Calculated properties

Crystal  Space group  Method  Remark  Bulk modulus [GPa]  observed
Ba6SnGeO2  Fm-3m  PBEsol  -  41  -
W2IrRh5  Amm2  PBEsol  -  332  -
V6Mo2Mn  C2/m  MACE-MPA-0 (machine-learned potential)  -  217  -
Ca4LaSe5  I4/mmm  PBEsol  -  57  -
V6AlFeN2  Amm2  PBEsol  -  226  -
Pt4CuAl3  Fmmm  PBEsol  doubtful: it relaxed to a cell whose proportions differ from the given one's by over 8%  212  -
MgCuSiO4  Imma  MACE-MPA-0 (machine-learned potential)  -  149  -
BaSrCu6O8  Immm  MACE-MPA-0 (machine-learned potential)  -  74  -
BaPdCuGa  R3m  MACE-MPA-0 (machine-learned potential)  -  44  -
Fe4Pt3Pd2  C2/m  EAM (force field)  -  216  -
sphalerite (zinc(II) sulfide)  -  PBEsol  -  79  bulk modulus 77.1 GPa (cubic)
Ba3SrSe3Te  Pmmm  PBEsol  -  39  -
NiPd3Au3In2  Cm  MACE-MPA-0 (machine-learned potential)  -  123  -
Ca2SiGeO6  Fm-3m  MACE-MPA-0 (machine-learned potential)  -  179  -
ordered In2Se0.25S0.75  Cm  PBEsol  -  42  -
CdZn4SeTe4  R3m  Stillinger-Weber (force field)  -  54  -
In3GaAl4N6P2  Cm  PET-OMAD-S (machine-learned potential)  -  134  -
Co2Ni3Al2  C2/m  PBEsol  -  192  -
Co2Cu5  R-3m  MEAM (force field)  -  162  -
Ga2TeSe  C2/m  PET-OMAD-S+D3(BJ) (machine-learned potential)  -  36  -
Li2Mg2BiAs  P-4m2  HSE06  -  42  -
Zr4CoAg  P4/mcc  MACE-MPA-0 (machine-learned potential)  -  102  -
Cd2HgSSeTe  C2  Stillinger-Weber (force field)  -  50  -
Ca4PdAu3Al4Ge4  R3m  PET-MAD-S 1.6 (machine-learned potential)  -  67  -
Sn2PtS6  C2/m  SevenNet-l3i5+D3(BJ) (machine-learned potential)  -  40  -
Y6SiS5  C2/m  PBEsol  -  95  -
Ag21AlSn2  Immm  MACE-MPA-0 (machine-learned potential)  -  75  -
Nb2MoNi  P4/mmm  MACE-MPA-0 (machine-learned potential)  -  187  -
BC2V6  R-3  PET-MAD-S 1.6 (machine-learned potential)  -  199  -
La3Mn4Sn4  Immm  PET-OMat-S (machine-learned potential)  not the ground state  57  -
Ta3V3Pt2  R32  MACE-MPA-0 (machine-learned potential)  -  240  -
Co2PtNi2  I4/mmm  EAM (force field)  -  184  -